ZnS (110)/YIn interface by r²SCAN with HSE06 band edges (remark: this method failed its lab check) → φ$_{Bn}$ 0.88 eV, φ$_{Bp}$ 2.48 eV
film of Os (0001) on ZrO$_2$ (101) (tetragonal zirconia type) by r²SCAN+rVV10 with HSE06 band edges → φ$_{Bn}$ 2.13 eV
Si (100)/PtSi interface, with Ga segregation by r²SCAN with HSE06 band edges (remark: this method failed its lab check) → φ$_{Bn}$ 0.80 eV, φ$_{Bp}$ 0.32 eV
Si–Hf$_{0.9}$In$_{0.1}$O$_{1.95}$ interface by r²SCAN with hybrid band edges (remark: a learned potential made the glass; this method failed its lab check) → CBO (Hf$_{0.9}$In$_{0.1}$O$_{1.95}$ relative to Si) 1.417 eV, VBO (hole barrier) 3.167 eV
GaN (0001)/HfNi$_2$Ga interface by r²SCAN with HSE06 band edges (remark: this method failed its lab check) → φ$_{Bn}$ 0.17 eV, φ$_{Bp}$ 2.99 eV
Si (111)/CoSi interface, with Se segregation by r²SCAN with HSE06 band edges (remark: this method failed its lab check) → φ$_{Bn}$ 0.26 eV, φ$_{Bp}$ 0.86 eV
6H-SiC (000$\bar{1}$)/ScGa$_2$ interface by r²SCAN with HSE06 band edges (remark: this method failed its lab check) → φ$_{Bn}$ 1.16 eV, φ$_{Bp}$ 1.75 eV
HfTe$_2$ (0001) [P$\bar{3}$m1] contact to Bi$_2$In$_4$S$_9$ (101) [P2$_1$/m] by r²SCAN+rVV10 with HSE06 band edges (remark: this method failed a lab check: a barrier's change between two metals on one substrate) → φ$_{Bn}$ 1.66 eV, φ$_{Bp}$ 0.65 eV
Al/Ge junction, Al(001) on Ge(001), with substitutional As on the Ge site at the interface, 1.55×10¹⁴ per cm² by HSE (remark: an idealized interface; the same calculation in r2SCAN failed its lab check) → Schottky barrier height for electrons, φ$_{Bn}$ 0.38 eV, hole Schottky barrier height 0.37 eV
film of Pd (111) on C (111) (diamond type) by r²SCAN+rVV10 with HSE06 band edges → φ$_{Bn}$ 3.78 eV
Pm-3n V3Sn(111) on R-3m RbTmO2(0001) by r²SCAN+rVV10 with HSE06 band edges (remark: this method failed a lab check: a barrier's change between two metals on one substrate; 4f levels left out) → φ$_{Bn}$ 4.33 eV, φ$_{Bp}$ 0.78 eV
single-layer MoTe$_2$–Ti$_{0.6}$Zr$_{0.4}$O$_2$ interface by r²SCAN with hybrid band edges (remark: a learned potential made the glass; this method failed its lab check) → CBO (Ti$_{0.6}$Zr$_{0.4}$O$_2$ relative to MoTe$_2$) 0.27 eV, VBO (hole barrier) 3.325 eV